Computed values

Crystal; Space group; System; Theory; Remark; Result
SrZrTi2O7; C2; -; revTPSS; -; me* 2.06 mₑ
ordered Hf0.5Zr1.5NiGeSi; Cm; -1.5% equibiaxial strain in (010); MACE-MPA-0 (machine-learned potential); -; volume 16.1 Å³/atom
AgCu8; C2/m; -; GGA-PBEsol; doubtful: the k-mesh, or the interpolation on it, may be too coarse; density of states within about 0.2 eV of the Fermi energy 0.310 states/eV per atom
Ti4Ru3Cu; Fmmm; -; PET-OMAD-S (machine-learned potential); -; ΔHf -0.55 eV atom⁻¹